Computed values

W4S3Se5 (space group P3m1), P3m1 order with 15% unlike pairs by PET-OMAD-S+D3(BJ) (machine-learned potential) → energy relative to the P3m1 ordering with 30% unlike pairs 2.727 meV per atom